{"formula": "CaTi₂Rh₃", "sg": "P4/mmm", "xc": "linear response in r2SCAN", "EPC constant λ (r2SCAN, SOC-corrected where applicable)": 0.29}
{"formula": "KNi2Ga9", "sg": "P-62m", "case": "spin-orbit: if heavy", "xc": "linear response in r2SCAN", "EPC constant λ (r2SCAN, SOC-corrected where applicable)": 0.52}
{"formula": "Sr₂Ni₃", "sg": "Cmce", "xc": "linear response in r2SCAN", "EPC constant λ (r2SCAN, SOC-corrected where applicable)": 0.14}
{"formula": "Mg₆RhAg₅", "sg": "Immm", "xc": "linear response in r2SCAN", "EPC constant λ (r2SCAN, SOC-corrected where applicable)": 0.26}
{"formula": "Sc₅Ga₂O₂", "sg": "Imma", "xc": "linear response in r2SCAN", "EPC constant λ (r2SCAN, SOC-corrected where applicable)": 0.38}
{"formula": "Ba2CaRh", "sg": "C2/m", "case": "spin-orbit: if heavy", "xc": "linear response in r2SCAN", "EPC constant λ (r2SCAN, SOC-corrected where applicable)": 0.24}
{"formula": "TiGaAl2", "sg": "I4/mmm", "xc": "linear response in r2SCAN", "EPC constant λ (r2SCAN, SOC-corrected where applicable)": 0.19}